First-principles data

1. BaBi3Fe3O12Ti in R3: r2SCAN+U magnetic moment 0.00 μ_B/atom
2. Ag2Cl8InPb in P2/m: r2SCAN+rVV10 magnetic moment 0.08 μ_B/atom
3. CoMgNiO4 in Imma: r2SCAN+U magnetic moment 0.14 μ_B/atom
4. Ca2Rb3Te6U in C2/m: r2SCAN+rVV10 magnetic moment 0.00 μ_B/atom
5. Ba2BiCuO6 in I4/mmm: r2SCAN magnetic moment 0.00 μ_B/atom
6. BaF6Ga in R-3m: r2SCAN magnetic moment 0.12 μ_B/atom
7. Cr2MoO9Sr3 in P-3m1: r2SCAN+U magnetic moment 0.00 μ_B/atom
8. Mn3S8Y3 in R-3m: r2SCAN magnetic moment 1.00 μ_B/atom
9. Cl6PuSr in R-3: r2SCAN+U magnetic moment 0.50 μ_B/atom
10. AgNb14O36 in Immm: r2SCAN magnetic moment 0.02 μ_B/atom
11. FeIrRh6 in P4/mmm: r2SCAN magnetic moment 0.00 μ_B/atom
12. Cr2IrNi in Pmm2: r2SCAN magnetic moment 0.00 μ_B/atom
13. Ag3Cl7Mo in Cm: r2SCAN+U+rVV10 magnetic moment 0.18 μ_B/atom
14. Na3Np2SbTe6 in C2/m: r2SCAN+rVV10 magnetic moment 0.00 μ_B/atom
15. CoCuRhS4 in P4_122: r2SCAN magnetic moment 0.00 μ_B/atom
16. Ca2LaMgN in P4/mmm: r2SCAN+rVV10 magnetic moment 0.00 μ_B/atom
17. GaMnRh2 in Fm-3m: r2SCAN magnetic moment 0.00 μ_B/atom
18. Rh2AuIn in Fm-3m: r2SCAN magnetic moment 0.17 μ_B/atom
19. AlLa2MgO6 in R-3: r2SCAN magnetic moment 0.10 μ_B/atom
20. Rb4LaCe3Se8 in R-3m: r2SCAN+rVV10 magnetic moment 0.06 μ_B/atom
21. As2FeV in Pmn2_1: r2SCAN magnetic moment 0.76 μ_B/atom
22. CoPdSb6 in C2/m: r2SCAN+rVV10 magnetic moment 0.04 μ_B/atom
23. Bi2PdSc6 in P-62m: r2SCAN magnetic moment 0.50 μ_B/atom
24. Cu3Ni2Pt4 in C2/m: r2SCAN magnetic moment 0.29 μ_B/atom
25. VMnNiIr in Pmmm: r2SCAN magnetic moment 0.60 μ_B/atom
26. Ag2BaIn in R-3m: r2SCAN magnetic moment 0.07 μ_B/atom
27. Au2KO4 in I4_1/a: r2SCAN magnetic moment 0.14 μ_B/atom
28. AlAu6Ti in C2/m: r2SCAN magnetic moment 0.00 μ_B/atom
29. AgNpO8Pb2 in C2/m: r2SCAN magnetic moment 0.00 μ_B/atom
30. CuEuLuS3 in Cmcm: r2SCAN magnetic moment 1.17 μ_B/atom
31. CrF4K in Cmcm: r2SCAN+U magnetic moment 0.00 μ_B/atom
32. Ba3CuNb2O9 in C2/m: r2SCAN magnetic moment 0.00 μ_B/atom